With binary-encounter-Bethe (BEB) theory on Hartree-Fock orbitals with an ωB97M-V threshold, we obtain for gaseous CClI (name: chloroiodomethylene) (remark: not checked against measurements) a total electron impact ionisation cross-section at 10 eV of 0.134 Å², a total electron impact ionisation cross-section at 12 eV of 0.848 Å², a total electron impact ionisation cross-section at 15 eV of 2.23 Å², a total electron impact ionisation cross-section at 20 eV of 4.67 Å², a total electron impact ionisation cross-section at 30 eV of 7.66 Å² and a total electron impact ionisation cross-section at 50 eV of 9.73 Å². With PBEsol on HSE06 geometries, we obtain for interstitial Ni in monoclinic HfO2 in P21/c (charge -1, spin 1/2, about C1 symmetry, nucleus: Ni with 3 O at 1.94 to 2.14 Å and 5 Hf at 2.56 to 2.71 Å, part of the defect and with the most spin) (remark: not checked against measurements; this charge is never the stable one) a NQCC of ⁶¹Ni of 17.9 MHz. Calculations on the ligand-loss step (cyclo[C(CH₂)CHCHCHCH])Ir(COD)(ad) → cyclo[C(CH₂)CHCHCHCH](ad) + Ir(COD)(ad) on the (111) facet of Ir (cod: 1,5-cyclooctadiene) with harmonic transition-state theory on optB88-vdW//rev-vdW-DF2 (remark: the same calculation in rev-vdW-DF2 missed its lab check on barriers) yield a lg(k_fwd/s⁻¹) at 200 °C of 9.4, a lg(k_fwd/s⁻¹) at 300 °C of 10.2, a lg(k_fwd/s⁻¹) at 400 °C of 10.7 and a log10 kb (s⁻¹ per site, unit coverages) at 300 °C of 4.6. Calculations on a defect pair of substitutional N on the O site and substitutional N on the O site in bixbyite indium(III) oxide (charge +3, spin 1/2, about C1 symmetry, nucleus: In with 5 O at 2.09 to 2.20 Å and 1 N at 2.45 Å, 2.45 Å from the atom with the most spin) with DD-PBE0 on HSE06 geometries (remark: the isotropic part lacks core polarization) yield a ¹¹⁵In isotropic hyperfine constant of 84.2 MHz and a ¹¹⁵In dipolar hyperfine coupling T (A∥ = A_iso + 2T) of 17.1 MHz. Calculations on the gas-phase reaction ZrCp2(OiPr)2 → ZrCp2(OiPr) + OiPr with PBE0-D3(BJ) yield a length of the Zr-O bond to the dissociating ligand before dissociation of 1.955 Å, a sum of Wiberg-Mayer bond orders to the leaving ligand of 0.93, a relaxed force constant (1/compliance constant) of the scissile bond of 256 N/m, a q_Bader(LG), reactant (LG = leaving group) of -0.66 e and an electronic dissociation energy with fragments kept at their geometries in the reactant of 448 kJ/mol. Calculations on Sb on B's site in BN in F-43m (charge +2, no free-carrier scattering, 1e20 defects/cm³) with r2SCAN + T-matrix and Boltzmann transport (remark: this method missed its lab check on dopants that give free carriers; the defect's scattering is probably a little low) yield a relative reduction in κph (300 K) of 64 % and an added lattice thermal resistivity Δ(1/κL) at 300 K of 2.1 m K/kW. With r2SCAN on r2SCAN+rVV10 geometries, we obtain for a surface Si atom (bonded to 3 Si, and to C of the adsorbate; 0.2 Å below the adsorbate-free surface's top heavy atom) beside reacted SiMe3(OMe) (split into C3H9OSi (on Si) and CH3 (on Si)) on bare Si(100), with buckled dimers (p(2×2)) (coverage 0.85 per nm²) (remark: other products may be lower) a ground-state q_Bader(Si) of 0.86 e and a Bader charge on Si in the core-hole state, including the charge of the hole of -0.67 e. Calculations on an O atom (bonded to 1 In and 2 Ga; 3.56 Å from the defect) at an O vacancy (charge +2; the missing O was bonded to 2 In and 1 Ga; nearest metals In at 2.1 Å, In at 2.7 Å, Ga at 3.0 Å, Ga at 3.1 Å and Ga at 3.2 Å) in amorphous indium gallium oxide with an atomic In:Ga ratio of 1:1 with r2SCAN (remark: such values missed their lab check; a learned potential made the glass; includes a lasting rearrangement of the glass) yield a ¹⁷O quadrupolar coupling constant C_Q of 5.17 MHz and an EFG asymmetry parameter η of 0.44. Calculations on Cl substituting for W at the tetragonal WSi₂(110)/Ta-terminated WC-type TaN(0001) coincidence interface (one impurity atom per 0.71 nm², near-coincidence match of 4:9 surface cells, in-plane rotation 0.2°, misfit accommodated by straining TaN 3.1% and 2.3%) with r2SCAN (remark: this method missed its lab check; an idealized interface, with no sites tried inside the TaN; the host has moments that may be an artifact; the conductor would break within itself first) yield an effect of solute on work of separation, per solute atom, Rice-Wang (positive = cohesion-enhancing, negative = embrittling), WSi₂-side fracture surface carrying the solute of -3.67 eV and a change in interfacial work of separation ΔW_sep per area, solute on the WSi₂ side after fracture of -0.83 J/m2. With HISS, we obtain for Fe at an interstitial site in β-silicon nitride in #176 (μ_tot(q = 0) = 2 μB, μ_tot(q = -1) = 3 μB, q = -1 in a metastable atomic configuration) a configuration-coordinate difference ΔQ between the q = 0 and q = -1 equilibrium geometries of 3.85 amu^½ Å and a largest atomic displacement between the 0 and -1 charge states of 0.46 Å. With HSE06, we obtain for substitutional Cl on the O site in bixbyite dysprosia (remark: a lower state may be missing; this method missed its lab check on levels) a zero-phonon line for hole capture in charge state 0 of 4.76 eV, a Franck–Condon relaxation energy on hole trapping by the 0 charge state of 1.09 eV, a mean phonon energy Eph for capture of a hole by the 0 charge state of 48 meV, a lower limit of the Huang-Rhys parameter for hole capture at q = 0 of 22.8, a classical hole capture barrier from the configuration coordinate diagram (initial charge 0) of 3.07 eV and a luminescence band maximum for radiative capture of a hole by the defect with charge 0 of 3.67 eV. With optB88-vdW//r2SCAN+rVV10, we obtain for an inhibitor layer of pinacolborane (bound by HBpin + H* → BC6H12O2* + H2) on amorphous SiO₂ with 4.1 OH per 100 Å² of surface (1.45 nm² supercell) (remark: r2SCAN+rVV10 missed its lab check on layers' densities and losses; one patch of a glass that a learned potential made; sensitive to the site; the slab has a lower form; this layer may not form) a number of molecules per unit area at saturation (until sites run out or further molecules gain over 1.0 eV less than the first) of 2.8 molecules per nm². Calculations on NH-for-S substitution in a suspended 2H-WS₂ monolayer with r2SCAN+rVV10 (remark: a lower bound, as the guest's own compounds aren't counted; not checked against measurements) yield a charge-neutral formation energy, W-rich limit, with N₂ and H₂ molecules as the N and H references of -1.35 eV and a charge-neutral formation energy, S-rich limit, with N₂ and H₂ molecules as the N and H references of -0.08 eV. With r2SCAN, we obtain for an O atom (bonded to 3 In; to 4 In without the defect; 3.50 Å from the defect) at an O vacancy (charge +2; the missing O was bonded to 2 In and 1 Ga; nearest metals In at 2.4 Å, In at 2.5 Å, Ga at 3.0 Å, In at 3.2 Å and Ga at 3.4 Å) in amorphous indium gallium oxide with an atomic In:Ga ratio of 3:1 (remark: not checked against measurements; a learned potential made the glass; without the cell's charged background, about 0.2 eV higher per unit of positive charge; with the core hole its sign may differ) a ΔEB(O 1s, initial state) with respect to the pristine-film O average of -0.09 eV and an initial-state O 1s core-level binding energy shift relative to the same atom in the defect-free structure of 0.12 eV. With DD-PBE0 + transition-state theory with r2SCAN prefactors, we obtain for interstitial H in amorphous In-Ga-Zn oxide (In:Ga:Zn = 2:1:3) (162-atom sample no. 6) (remark: a learned potential made the glass; the activation energy is too high, to judge by measurements) an activation energy for defect diffusion (charge +1, 100–400 °C) of 1.42 eV and a common logarithm of the pre-exponential diffusion constant D₀ in cm² s⁻¹, charge state +1, 100 to 400 °C of -1.1. With optB88-vdW//PBE0-D3(BJ), we obtain for the gas-phase reaction Al(N(CH3)2)2(MeCp) → Al(cyclo[C(CH2)CHCHCHCH])(N(CH3)2) + HN(CH3)2 (remark: not checked against measurements) a ΔH_rxn at 298 K of 210.3 kJ/mol. Calculations on the gas-phase reaction AlEt3(PH3) → AlEt3 + PH3 with a collision-limit estimate on ωB97M(2)//PBE0-D3(BJ) (remark: not checked against measurements; at the collision or kT/h limit) yield a log10 of the upper limit to the high-pressure-limit rate constant (s⁻¹) at 300 °C of 13.1 and a log10 of the upper limit to the high-pressure-limit rate constant (s⁻¹) at 400 °C of 13.1. With r2SCAN+rVV10, we obtain for AsH₃ on AlN(0001) where each top Al atom carries either NH₂ (three in four) or NH₃ (one in four) (molecular adsorbate, areal density 1.00 nm⁻²) (remark: not checked against measurements; the slab has an unscreened polarization field) an adsorption energy (negative if bound) of -0.23 eV. Calculations on the reaction Hf(NMe2)4 → C8H23HfN4* + H* (by C-H scission, on the surface's metal atoms; Hf(NMe2)4 = tetrakis(dimethylamido)hafnium) at a full inhibitor layer of butanal (bound by butanal → C4H7O* + ½ H2; 5.6 per nm²), less one molecule per cell, on bare TiN(100) surface (in-plane cell area 1.78 nm², pressure of the gas 10 Pa) with transition-state theory on rev-vdW-DF2//r2SCAN+rVV10 (remark: not checked against measurements; a higher saddle may lie on the way; an unconfirmed saddle; assumes that the H is carried off; with estimated vibrations) yield a log10 of the site-normalized net reaction rate in s⁻¹ at 150 °C, with competing channels neglected of -30.6, a log10 of the site-normalized net reaction rate in s⁻¹ at 250 °C, with competing channels neglected of -26.3 and a log10 of the site-normalized net reaction rate in s⁻¹ at 350 °C, with competing channels neglected of -23.3. With r2SCAN+rVV10//rev-vdW-DF2, we obtain for the sublimation Cu2(C7H12N3)2(s) → Cu2(C7H12N3)2(g) (C7H12N3 has SMILES C1CN=C2[N-]CCCN2C1) (molecular crystal, space group P21/c, Z = 2 in the primitive cell) (remark: the same calculation in rev-vdW-DF2 missed its lab check on differences between like compounds) a ΔE_sub (static, no vibrations) of 187.8 kJ/mol and a ΔH_subl at T = 298 K of 185.5 kJ/mol. With ωB97M-V/SMD//B3LYP-D4 with no outer waters, we obtain for the [MoF₅(H₂O)]⁻ anion in water (oct., spin mult. 3) a highest occupied molecular orbital (HOMO) energy of -8.499 eV, a lowest unoccupied MO energy (orbital may be spatially diffuse) of -0.298 eV, a solvation free energy (continuum model) of -303.6 kJ/mol and an electric dipole moment μ (centre-of-mass origin) of 9.89 D. Calculations on NF₃ on hydroxylated rutile SnO₂ (110) with 4.7 on-top OH and 4.7 bridging OH groups per nm² (molecular adsorbate, areal density 0.78 nm⁻²) with r2SCAN+rVV10 yield a closest nonbonded contact between adsorbate N and surface O of 2.88 Å and a largest change in F–N bond distance upon adsorption of 0.009 Å. Calculations on a single Co atom adsorbed on the Cu(111) surface at a biaxial tensile strain of 3% with r2SCAN+rVV10 yield a nearest-neighbor Cu distance at the lowest-energy site of 2.37 Å, an adatom z coordinate at its ground-state site, with the clean surface's topmost atom at z = 0 of 1.78 Å, a net atomic charge from Bader analysis at the most stable site of 0.18 e, an absolute Hirshfeld spin moment of the adatom at its most stable site of 2.14 Bohr magnetons and a hcp-site energy referenced to the fcc site of 0.007 eV. Calculations on sulfur trapped by the aluminum vacancy in ruthenium aluminide (RuAl) in #221 (S coordinated by 8 Ru and 6 Al) with RPBE on rescaled r2SCAN geometries (remark: not checked against measurements; the lone vacancy reconstructs, with one Ru atom moved from its own site to a site of Al) yield a ZPE-uncorrected E_bind(S_i–vacancy) with attraction taken as positive of 4.80 eV and a S–vacancy binding energy (relative to interstitial S, positive for attraction, with r2SCAN ZPE correction) of 4.84 eV.